DFT results

| crystal | symmetry | case | theory | remark | result |
|---|---|---|---|---|---|
| β-Si3N4(0001) with 6.0 NH2 and 6.0 NH per nm² | - | band of the Hf-N stretch of NH2 bonded to Hf (the higher in wavenumber of 2 such; one mode per cell) at the reacting site after the step N-HfCl2(NH2)* + NH3 → N-HfCl(NH2)2* + HCl (earlier: HfCl4 binds at N-H and loses Cl as HCl, then NH3 replaces the grafted group's Cl with NH2, releasing HCl), 1.5 nm² cell | GGA-PBEsol | such values missed their lab check in r2SCAN+rVV10; the product may have lower forms; less sure, as it couples to atoms that were held | harmonic wavenumber 535 cm-1 |
| SiO2(101) (α-cristobalite, 4.9 single silanols/nm²) | - | band of the O-H stretch of OH bonded to Si (one mode per cell) at the reacting site before the step O-SiMe3* + GaMe3 → O-GaMe2* + SiMe4 (earlier: SiMe3(NMe2) binds at O-H and loses NMe2 as HNMe2), cell area 1.6 nm² | rev-vdW-DF2 | such values missed their lab check in r2SCAN+rVV10 | harmonic wavenumber 3653 cm-1 |
| amorphous InGaZnO4 with a surface OH density of 6.9 nm⁻² | - | band of the O-H stretch of weakly hydrogen-bonded OH bonded to two Zn (one mode per cell) at the reacting site after the step O-H* + HfCl4 → O-HfCl3* + HCl, cell area 1.2 nm² | r²SCAN+rVV10 | such values missed their lab check in r2SCAN+rVV10; one small patch, and a learned potential made the glass; the product may have lower forms | harmonic wavenumber 3718 cm-1; harmonic wavenumber with D in place of H 2707 cm-1 |
| hexagonal La2O3 | P-3m1 | Hf on La's site next to N on O's site, charge -2, at a 4-fold site of O, C1 but nearly Cs symmetry, local vibrational mode: the highest of 2, mainly a stretch of Hf-N | RPBE at r²SCAN's lattice | its lab check passed, but had no case like this | harmonic wavenumber 675 cm-1 |
| zinc-blende InP | #216 | S_P–Be_In center, charge 0, C3v symmetry, local vibrational mode: the 3rd highest of 6, mostly of atoms other than the defect's Be, 2-fold degenerate, in a phonon gap | PBEsol at r²SCAN's lattice | its lab check passed, but had no case like this | harmonic wavenumber (64-site cell, one k-point) 244 cm-1 |
| Ru(0001), with a quarter layer of O in hcp hollows (2×2) | - | gain peak (mostly the C-H stretch of CH3 bonded to Al and Ru) in the infrared difference spectrum (after less before, reacting groups only, field normal to the surface, 20 cm-1 line width) of the step AlMe3 → AlMe2* + Me*, cell area 1.0 nm² | r²SCAN+rVV10 | such values missed their lab check in r2SCAN+rVV10; the product may have lower forms | harmonic wavenumber 2876 cm-1 |
| amorphous HfO2 with a surface OH density of 6.7 nm⁻² | - | band of the O-H stretch of weakly hydrogen-bonded OH bonded to two Hf (the higher in wavenumber of 2 such; one mode per cell) at the reacting site before the step O-HfCl3* + H2O → O-HfCl2(OH)* + HCl (earlier: HfCl4 binds at O-H and loses Cl as HCl), cell area 1.2 nm² | r²SCAN+rVV10 | such values missed their lab check in r2SCAN+rVV10; one small patch, and a learned potential made the glass | harmonic wavenumber 3732 cm-1; harmonic wavenumber with D in place of H 2715 cm-1 |
| wurtzite GaN | #186 | Li_Ga–B_Ga center, charge -2, C1 symmetry, local vibrational mode: the highest of 8 found about its light atoms, mainly a stretch of N-B | PBEsol at r²SCAN's lattice | further local modes may be missing | harmonic wavenumber 850 cm-1 |
| corundum (Al2O3) | - | Mg_Al–C_Al center, charge -1, C1 symmetry, local vibrational mode: the highest of 2, mainly a stretch of O-C | RPBE at r²SCAN's lattice | its lab check passed, but had no case like this | harmonic wavenumber 1123 cm-1 |
| silicon (100)-(2×1) surface with one OH group and one hydrogen atom per dimer and the groups lined up on one side of the row | - | band of the symmetric Mo-O stretch of O bonded to Mo (one mode per cell) at the reacting site before the step O-H* + O-MoO2Cl* → (O)2MoO2* + HCl (earlier: MoO2Cl2 binds at O-H and loses Cl as HCl), cell area 1.2 nm² | r²SCAN+rVV10 | - | harmonic wavenumber 1006 cm-1; harmonic wavenumber with D in place of H 1005 cm-1 |